DFT results

We ran HSE06 on S on O's site in monoclinic ZrO2 (P21/c) (on the O site with 3 Zr neighbours at a mean 2.09 Å, net spin 1 μB at charge +5 and 0 μB at charge +4, in a metastable form at charge +4) (remark: it has rearranged away from the named sites; one charge is never the lowest (negative U); an unsure charge correction; the host also self-traps holes; such barriers missed their lab check, and real ones can be far lower) and found that its E_b,p (classical, CC diagram, q = +4 before capture) is 0.07 eV and its Marcus barrier for hole capture in charge state +4 is 0.08 eV.

When an O atom (bonded to 2 In, 1 Ga and 1 Zn; 2.84 Å from the defect) at an O vacancy (charge 0; the missing O was bonded to 2 In and 1 Ga; nearest metals Ga at 1.2 Å, In at 1.8 Å, In at 2.6 Å, Ga at 3.3 Å and Zn at 3.6 Å) in low-density amorphous InGaZnO4 (5.53 g/cm³) is calculated with r²SCAN (remark: such values missed their lab check; a learned potential made the glass), the C_Q(¹⁷O) is 3.54 MHz and the quadrupole asymmetry parameter η is 0.26.

When the splitting of surface-bound CH3CHCH2 into surface-bound CH2CHCH2 and H on the Co/Si-terminated (100) face of CoSi already carrying 15.4 adsorbed silicon atoms per square nanometer (1.17 nm² cell) is calculated with rev-vdW-DF2 (remark: the barrier may be too high, as the path starts above the reactants' lowest state; the surface itself rearranges; the layer rearranges into a higher form than its reference, and a lower one may exist), the TS C···H distance (bond cleavage) is 1.37 Å, the magnitude of the imaginary vibrational wavenumber at the saddle point, slab kept rigid is 816 cm^-1, the net atomic Bader charges summed over the adsorbate in the transition state is -0.56 e and the ΔE_ZPE‡ for the forward reaction is -0.18 eV.

We ran RPBE ΔSCF on r2SCAN+rVV10 geometries on a surface Mo atom (bonded to 10 Mo, and to 2 Cl and Mo of the adsorbate; 0.3 Å above the adsorbate-free surface's top heavy atom; one of 2 alike) beside reacted MoCl5 (split into ClMo (on Mo) and 4 × Cl (on Mo)) on clean Mo(110) (coverage 0.89 per nm²) (remark: its lab check passed, but had no case like this; other products may be lower) and found that its molybdenum 3d5/2 electron binding energy below the Fermi level after calibration against a single experimental peak is 227.86 eV and its Mo 3d5/2 core-level shift with respect to the substrate line is -0.04 eV.

We ran r²SCAN on wurtzite GaN with Sc on 41.7% of the cation sites ((0001) film at -3% biaxial strain, one quasi-random Ga28Sc20N48 cell, lowest unconstrained path found for polarization reversal in 48 formula units) (remark: not checked against measurements) and found that its ferroelectric switching barrier is 77.4 meV per formula unit.

We ran ωB97M-V//ωB97X-D3(BJ) on the gas-phase dissociation Si(CF3)Cl2 → Si(CF3)Cl + Cl (remark: not checked against measurements) and found that its bond strength (BDE, 0 K) is 3.11 eV.

When orthorhombic Y5Pd2In4 intermetallic (Pbam) (r2SCAN structure, axes c < a < b) is calculated with PBEsol + Boltzmann transport with a constant mean free path (remark: the same calculation in r2SCAN missed its lab check; a component's sign depends on the scattering that is assumed; so anisotropic that a polycrystal's value can lie far from the mean), the ordinary low-field Hall coefficient R_H for B ∥ a at 295 K (negative for electrons) is -4.95 ×10⁻¹⁰ m³/C, the normal Hall coefficient at 295 K (low field along b, negative for n-type conduction) is 0.116 ×10⁻¹⁰ m³/C, the ordinary Hall resistivity per unit field ρ_H/B at 295 K for weak B along c (negative for electron-like conduction) is 0.865 ×10⁻¹⁰ m³/C and the ordinary Hall coefficient R_0 in the weak-field limit at 295 K, averaged over directions (negative for electron-like carriers) is -1.32 ×10⁻¹⁰ m³/C.

When an F atom (in ClF2; bonded to Cl; F-Cl 1.64 Å) of reacted ClF3 (split into ClF2HO (with OH from the slab, with no bond to the surface) and F (on Si)) on α-cristobalite SiO2(101) surface with 4.9 single silanol groups per nm² (coverage 0.61 per nm²) is calculated with HSE06 ΔSCF on r2SCAN+rVV10 geometries (remark: its lab check passed, but had no case like this; other products may be lower; less sure, as electrons probably drifted into a level that the hole pulls down), the F 1s binding energy (referenced to the vacuum level of the adsorbate-free surface, calibrated to one measured line) is 692.51 eV.

When Gd on Ga's site in zinc-blende GaAs (F-43m) (neutral) is calculated with PBEsol (remark: from a small supercell, whose images affect the defect strongly), the distance between Gd and its 4 nearest As neighbours is 2.72 Å and the Gd–As bond-stretching stiffness for each of the 4 As atoms closest to Gd is 7.4 eV/Å².

When the reaction CoCp(CO)2* → CoCp(CO)* + CO* on Al/Co-terminated CoAl(110) is calculated with harmonic transition-state theory on rev-vdW-DF2 (remark: this method missed its lab check on barriers; the program warned about an electronic state; it probably has a faster way to split), the decadic logarithm of the forward rate coefficient in s⁻¹ at 200 °C is 11.9, the decadic logarithm of the forward rate coefficient in s⁻¹ at 300 °C is 11.9, the decadic logarithm of the forward rate coefficient in s⁻¹ at 400 °C is 12.0, the 300 °C reverse rate constant per site at unit coverages, log10(k/s⁻¹) is 5.0 and the log10 of the reactive sticking coefficient at 300 °C is 0.0.

We ran ωB97M-V//ωB97X-D3(BJ) on the gas-phase reaction NbI5 + HCl → NbClI4 + HI and found that its Eckart tunneling coefficient of the highest-lying transition state at 100 °C is 1.3, its Eckart tunneling coefficient of the highest-lying transition state at 200 °C is 1.2, its Eckart tunneling coefficient of the highest-lying transition state at 300 °C is 1.1 and its Eckart tunneling coefficient of the highest-lying transition state at 400 °C is 1.1.

We ran r2SCAN+rVV10 on MeOH adsorbed on hydroxylated bixbyite Y2O3(111), with 3.1 bridging OH per nm² (coverage 0.52 per nm², intact) (remark: a bond of the surface opens) and found that its minimum O-Y distance between adsorbate O and surface Y is 2.39 Å, its shortest hydrogen-to-acceptor distance, O-H···O, with the H from the adsorbate is 1.52 Å, its largest O-H bond length change upon adsorption is 0.065 Å, its largest C-O bond length change upon adsorption is 0.004 Å and its largest C-H bond length change upon adsorption is 0.002 Å.

We ran ωB97M-V//ωB97X-D3(BJ) on the gas-phase dissociation As(SiMe3)Cl2⁻ → As(SiMe3)Cl⁻ + Cl (remark: not checked against measurements) and found that its ΔE_diss(0 K) is 3.12 eV.

We ran transition-state theory on r2SCAN+rVV10 on the reaction SiH2Cl2(g) → SiH2Cl* + Cl* (dissociative adsorption) at two top atoms that surface each other across a trough (bare Si and bare Si) on H-covered Si(110) surface, apart from the reacting sites (1.25 nm² cell) (remark: this method missed its lab check on barriers; a lower path may exist) and found that its log10 k_ads→TS (k in s⁻¹) at 800 °C is 9.8.

When N on O's site in β-Ga2O3 (C2/m) (charge 0, spin 1/2, on the O site with 3 Ga at a mean 1.87 Å, about Cs symmetry, nucleus: O with 3 Ga at 1.84 to 1.95 Å, 2.99 Å from the atom with the most spin, mean of 2 alike) is calculated with PBEsol on HSE06 geometries, the isotropic ¹⁷O HFCC is -0.21 MHz, the anisotropic ¹⁷O hyperfine coupling constant b (A∥ = a + 2b) is -2.45 MHz, the nuclear quadrupole coupling constant of ¹⁷O is 5.14 MHz and the site spin magnetisation (Voronoi-cell integration) is 0.013 electrons.

We ran PBE0-D3(BJ)//ωB97X-D3(BJ) on the gas-phase dissociative ionization e⁻ + Rh(C5Me5)(CO)2 → Rh(CO)2 + C5Me5⁺ + 2 e⁻ (remark: not checked against measurements) and found that its thermodynamic energy threshold E_thr at 0 K is 10.29 eV.